We ran HSE06 on Ca2 Ge2 Ni1 [C2/m, No. 12] and found that its theoretical energy band gap is 0.00 eV. When the Hf5 Rh3 (110) surface [P4/mmm, No. 123] is calculated with the study of adsorption in HSE06+D4 (starting from r2SCAN's structures), the HSE06+D4 adsorption energy of hydrogen is -1.07 eV. When MnPd72Si23 [P1] is calculated with r2SCAN (remark: the magnetic order is undecided), the net magnetization is 0.05 μB/atom. We ran r2SCAN on K1 O7 V3 [Pmmn, No. 59] and found that its volumetric mass density is 3.16 g/cc, its energy above the convex hull of competing phases is 33 meV atom⁻¹ and its atomization energy per atom is 5.73 eV atom⁻¹. We ran r2SCAN, against HSE06's band edges on the O interstitial in Al1 Cu2 Ga1 S4 [I$\bar{4}$, No. 82] and found that its acceptor transition level relative to the valence band maximum is 1.20 eV and its depth of the defect's deepest level from the nearer band edge is 1.20 eV. When Ruddlesden-Popper barium orthostannate [I4/mmm, No. 139] is calculated with the study of doping limits (r2SCAN, against HSE06's band edges), the n-type doping limit below the CBM is -0.02 eV and the p-type doping limit above the VBM is 0.78 eV. When the (010) surface of Hg(OH)F (mercury(II) hydroxide fluoride) [P2$_{1}$2$_{1}$2$_{1}$, No. 19] is calculated with HSE06, as a correction to r2SCAN+rVV10, the IP (HSE06) is 7.61 eV and the EA (HSE06) is 4.90 eV. We ran r2SCAN+U on Mg2 Mn3 O8 [P6$_{3}$mc, No. 186] and found that its largest local moment is 2.61 μ_B, its saturation magnetization is 0.79 T and its energetic preference for ferromagnetism over the lowest-lying alternative ordering is 1 meV per magnetic atom. We ran r2SCAN on the orthorhombic bismuth manganite (101) surface and found that its workfunction is 3.68 eV. We ran r2SCAN+U on the Mg1 O10 V4 (01$\bar{1}$) surface [P$\bar{1}$, No. 2] and found that its energy of adsorption of H$_{2}$O at a metal or metalloid ion site is -1.16 eV, its energy of adsorption of CO at a metal or metalloid ion site is -0.50 eV and its relative energy of adsorption ΔE$_{ad}$(CO) − ΔE$_{ad}$(H$_{2}$O) at a surface metal or metalloid ion is 0.65 eV. We ran r2SCAN on the Hf3 O12 Sn1 Sr4 (1$\bar{1}$0) surface [P$\bar{1}$, No. 2] and found that its surface energy is 1.32 J m-2. We ran RPBE on the Ca2 Pd6 Sb1 (100) surface [C2/m, No. 12] (slab: large) and found that its RPBE adsorption energy of H is -0.558 eV. We ran r2SCAN on the (010) surface of InAl3N4 [Cm] and found that its valence band maximum below the vacuum level is 5.59 eV. We ran r2SCAN on the Hf1 Rh2 Sc1 (331) surface [Fm$\bar{3}$m, No. 225] and found that its workfunction is 3.72 eV. When the B2 YIn (110) surface is calculated with RPBE, the RPBE molecular adsorption energy of N$_{2}$ is -0.50 eV. When pre-perovskite PbTiO3 [I4/m] is calculated with HSE06, the N$_{v}$*K* (electrons, HSE06) is 1.1, the minimum eigenvalue of the electron effective mass tensor at the HSE06 level is 1.06 mₑ, the m$_{e}$* (HSE06, heaviest direction) is 1.68 mₑ, the minimum vertical separation between the two lowest conduction bands near the CBM (HSE06) is 0.20 eV, the assured HSE06 conduction-band complexity factor is 1.1 and the assured conduction-band density of states effective mass at the HSE06 level is 1.51 mₑ. When Ag6 Sn1 Zn1 [Pmm2, No. 25] is calculated with r2SCAN, the ΔH$_{f}$ is 0.02 eV atom⁻¹. We ran evGW0 from r2SCAN on YSc3O6 [P21/m] and found that its lowest direct quasiparticle bandgap at the evGW₀ level is 5.22 eV. We ran r2SCAN on Ga5Pb [Cmmm] and found that its ΔH$_{f}$ is 0.19 eV atom⁻¹. When iseite (Mn$_{2}$Mo$_{3}$O$_{8}$) is calculated with HSE06, the ΔH$_{f}$ is -1.99 eV atom⁻¹. We ran r2SCAN on the (110) surface of Li2CdSnS4 [Pmn21] and found that its surface energy is 0.34 J m-2. When Mg2 Pt3 Sn2 [R3m, No. 160] is calculated with r2SCAN, the ΔH$_{f}$ is -0.70 eV atom⁻¹. We ran HSE06 on Ba3 Ga2 O6 [I4/mmm, No. 139] and found that its cell volume per atom is 15.4 Å³ per atom. We ran r2SCAN on the Gd2 Ni2 Zn1 (112) surface [Immm, No. 71] and found that its surface energy is 1.22 J m-2.